When the (11$\bar{2}$0) facet of Ca$_2$MgO$_3$ (P$\bar{3}$m1) (4.9 Å thick) is calculated with MACE-MPA-0 (machine-learned potential), the E$_{surf}$ is 1.54 J/m^2. When the (100) surface of Rb4KF5 (I4/mmm) (5.9 Å film) is calculated with GGA-PBEsol, the E$_{vac}$ − E$_{CBM}$ is 1.04 eV. We ran GGA-PBEsol on a (100)-oriented slab of Au$_3$Ag$_8$ (t$_{film}$ ≈ 9 Å, surface ∥ parent {510}_cubic) and found that its density of electronic states g(E) within roughly 0.2 eV on either side of the Fermi level is 0.292 states/eV per atom. We ran GGA-PBEsol on the (101) facet of Mn$_8$Co (I4/mmm) (12.5 Å thick) (remark: doubtful) and found that its density of electronic states g(E) within roughly 0.2 eV on either side of the Fermi level is 1.359 states/eV per atom, its degree of spin polarisation around E$_F$ is 3.05 % and its largest atomic spin magnetic moment is 2.632 μ_B. We ran rVV10 on a neutral Se vacancy (site 3 of 3) in PdNb2Se6 (C2/m) (27-atom cell) and found that its density of electronic states g(E) within roughly 0.4 eV on either side of the Fermi level is 0.349 states/eV per atom. When an isolated sheet of dichlorodioxomolybdenum(VI) is calculated with HSE, the VBM depth below vacuum is 9.05 eV. We ran r²SCAN on the point defect K$_{\mathrm{i}}^{0}$ in KAgRuCl$_6$ (P312) (27-site supercell) (remark: doubtful) and found that its calculated widest band gap in the vicinity of the Fermi level is 1.188 eV. We ran HSEsol on the (001) facet of Pd$_5$AuIn$_6$ (P2/m) (20.9 Å thick) (remark: doubtful: it includes the strain energy of another functional's geometry) and found that its E$_{surf}$ is 1.00 J/m^2. We ran r²SCAN+SOC on CaAgZn$_4$ (F$\bar{4}$3m) and found that its density of electronic states g(E) within roughly 0.4 eV on either side of the Fermi level is 0.379 states/eV per atom. When the point defect Cu$_{\mathrm{Ti}}^{0}$ in Ti$_3$Cu$_4$Ge$_2$ (P31m) (27-site supercell) is calculated with HSE, the density of electronic states g(E) within roughly 0.4 eV on either side of the Fermi level is 0.371 states/eV per atom. When CuSnSbSe3 (P21/m) is calculated with GGA-PBEsol, the enthalpy of formation is -0.26 eV/atom. We ran r²SCAN+rVV10 on the point defect Ag$_{\mathrm{Ga}}^{0}$ (5-fold site) in Sr$_2$AgZn$_4$Ga$_3$ (P$\bar{4}$m2) (30-site supercell) and found that its density of electronic states g(E) within roughly 0.4 eV on either side of the Fermi level is 0.378 states/eV per atom. We ran WC on the point defect Ag$_{\mathrm{i}}^{0}$ in RbAg$_3$Se$_2$ (P$\bar{3}$m1) (36-atom cell, chemical potentials of the pure elements) (remark: doubtful: it includes the strain energy of another functional's geometry) and found that its formation enthalpy is 1.36 eV. When the point defect In$_{\mathrm{Mn}}$ in rhombohedral lanthanum cobalt manganese oxide (1-in-4 replacement) is calculated with HSE, the density of electronic states g(E) within roughly 0.4 eV on either side of the Fermi level is 0.011 states/eV per atom, the cell spin magnetic moment is 22 μ_B and the largest atomic spin magnetic moment is 3.130 μ_B. We ran optB88-vdW on the point defect V$_{\mathrm{Nb}}^{0}$ in NbMoN$_2$ (P$\bar{6}$m2) (36-atom cell, chemical potentials of the pure elements) (remark: doubtful: it includes the strain energy of another functional's geometry) and found that its formation enthalpy is 1.00 eV. When the (11$\bar{2}$0) facet of LiMgH$_3$ (R$\bar{3}$) (9.9 Å thick) is calculated with GGA-PBEsol, the E$_{vac}$ − E$_{CBM}$ is 2.15 eV. When the (010) facet of Sc$_4$S$_5$Se (C2/m) (5.5 Å thick) is calculated with rev-vdW-DF2 (remark: doubtful: it includes the strain energy of another functional's geometry), the E$_{surf}$ is 0.97 J/m^2. We ran r²SCAN on the point defect Mn$_{\mathrm{Cu}}$ in Ta$_2$CuAl$_5$ (P4/mmm) (1-in-4 replacement) and found that its substitutional energy is -0.36 eV. We ran r²SCAN+SOC on the point defect V$_{\mathrm{Pd}}^{0}$ in Pt$_3$Pd$_2$Zn$_4$ (P$\bar{3}$m1) (36-site supercell) and found that its density of electronic states g(E) within roughly 0.4 eV on either side of the Fermi level is 0.314 states/eV per atom. When the (110) facet of RuRh$_2$NiAl$_4$ (P4mm) (10.5 Å thick) is calculated with HSE, the density of electronic states g(E) within roughly 0.2 eV on either side of the Fermi level is 0.237 states/eV per atom. When the (010) facet of Ag$_2$In$_5$Sn (Cm) (4.8 Å thick) is calculated with HSE (remark: doubtful), the density of electronic states g(E) within roughly 0.2 eV on either side of the Fermi level is 0.339 states/eV per atom. When Ta4Pt4Al3In (P-43m) is calculated with r²SCAN, the compression modulus is 186 GPa. When the (110) facet of YSO (Cmce) (7.7 Å thick) is calculated with r²SCAN, the E$_{vac}$ − E$_{CBM}$ is 2.35 eV. We ran BEEF-vdW on the (110) facet of Sc$_4$ZrRh (C2/m) (6.3 Å thick) (remark: doubtful: it includes the strain energy of another functional's geometry) and found that its E$_{surf}$ is 1.50 J/m^2. We ran HSE12 on the point defect Al$_{\mathrm{Ti}}^{0}$ (next to 1 Ag, 5 Al, 6 Cu and 4 Ti) in Ti$_4$AgCu$_3$Al$_4$ (Amm2) (36-site supercell) and found that its density of electronic states g(E) within roughly 0.4 eV on either side of the Fermi level is 0.326 states/eV per atom, its degree of spin polarisation around E$_F$ is 5.02 % and its largest atomic spin magnetic moment is 1.328 μ_B. When the (11$\bar{2}$0) facet of LiAuH$_2$ (R$\bar{3}$m) (11.0 Å thick) is calculated with optB86b-vdW (remark: doubtful: it includes the strain energy of another functional's geometry), the E$_{surf}$ is 0.51 J/m^2. When the point defect P$_{\mathrm{C}}$ (site 2 of 6) in HfNb$_7$C$_6$Si$_2$ (P3m1) (P doping level: 4.17%) is calculated with r²SCAN, the lattice parameter a is 3.212 angstrom, the c-axis lattice parameter is 23.12 angstrom, the mean dopant–neighbour distance over the 6 closest atoms is 2.436 angstrom and the volume change per atom is 1.353 %. We ran r²SCAN on the point defect Mn$_{\mathrm{Fe}}$ in SrRuFeO$_6$ (P312) (1-in-6 replacement) (remark: doubtful) and found that its substitutional energy is -1.63 eV. We ran r²SCAN+SOC on the (101) facet of Ti$_4$WGe$_3$ (I4/mcm) (6.8 Å thick) (remark: doubtful: it includes the strain energy of another functional's geometry) and found that its E$_{surf}$ is 2.01 J/m^2. When SrTe$_3$ (P$\bar{4}$2$_1$m) is calculated with r²SCAN, the conduction-band effective mass is 0.37 m₀. When the point defect Zn$_{\mathrm{Zr}}^{0}$ in Zr$_2$Zn$_3$ (P4/mbm) (30-atom simulation cell, Zr-rich chemical potentials) is calculated with HSE (remark: doubtful: it includes the strain energy of another functional's geometry), the formation enthalpy is 2.03 eV. When MgV$_2$P$_2$O$_{10}$ (C2/m) is calculated with r²SCAN, the lattice parameter a is 8.829 angstrom, the unit-cell parameter b is 6.365 angstrom and the c-axis lattice parameter is 6.353 angstrom.